Calculated properties

SrCaY2Te4 (P2/m)
functional: r2SCAN+rVV10
real permittivity ε′ at 633 nm: 2.5
imaginary permittivity ε″ at 633 nm: 1.8

La3Au2N (Cmcm)
functional: DFT-r2SCAN
principal component of the electric field gradient at the nitrogen site: -0.31 ×10²¹ V/m²
N-site field-gradient asymmetry parameter: 0.85
modulus of the nitrogen nuclear quadrupole coupling e²Qq/h: 0.153 MHz
highest-frequency N NQR line: 0.147 MHz

YNiRh2Ga4 (R-3m)
functional: DFT-r2SCAN
imaginary part of the interband dielectric function at 0.5 eV: 60
imaginary part of the interband dielectric function at 0.75 eV: 59
imaginary part of the interband dielectric function at 1 eV: 35
imaginary part of the interband dielectric function at 1.25 eV: 26
imaginary part of the interband dielectric function at 1.5 eV: 17
imaginary part of the interband dielectric function at 2 eV: 14

TiCoRhAl (F-43m)
functional: DFT-r2SCAN
theoretical VBM–CBM gap: 0.0 eV

SrCa2TeO6 (P2_1/c)
functional: DFT-r2SCAN
volume: 14 Å³/atom

HfCu6Al (Pmm2)
functional: DFT-r2SCAN
σ_abs/V for a small spherical nanoparticle in water at λ = 400–700 nm: 14 μm²/μm³
σ_abs/V for a small spherical nanoparticle in water at λ = 700–1350 nm: 4.6 μm²/μm³

mawbyite (PbFe2(AsO4)2(OH)2)
functional: r2SCAN+U
mean local plus induced spin moment per Fe atom: 5 μ_B

La2SbS5Br (Pnma)
functional: DFT-r2SCAN
bandgap pressure coefficient αP: 29.5 meV/GPa
theoretical change in band gap per unit volumetric strain: -1.52 eV
theoretical volume deformation potential of the minimum direct band gap: -1.51 eV
bulk modulus −V(∂P/∂V): 51.5 GPa

YGa4Al (Pmma)
functional: DFT-r2SCAN
σ_abs/V for a small spherical nanoparticle in water at λ = 400–700 nm: 7.0 μm²/μm³
σ_abs/V for a small spherical nanoparticle in water at λ = 700–1350 nm: 2.0 μm²/μm³

Rb2CaSe2 (Ibam)
functional: r2SCAN+rVV10
me*: 0.34 m_e

SrMgAg2Ge (Imm2)
functional: DFT-r2SCAN
hyperbolic window width: 0.00 eV
absorptive part ε2 of the interband dielectric function averaged from 800 to 2500 nm: 17

Y3Cu2Ga7 (R-3m)
functional: DFT-r2SCAN
mean Bader atomic volume of yttrium: 16.6 Å^3
mean Bader atomic volume of copper: 15.3 Å^3
mean Bader atomic volume of gallium: 18.9 Å^3